Simulation summary

Task: estimate the PBE+U result for rhombohedral ReNi<sub>2</sub>FeO<sub>6</sub> (space group R3).
Answer: ΔH<sub>f</sub> -1.55 eV per atom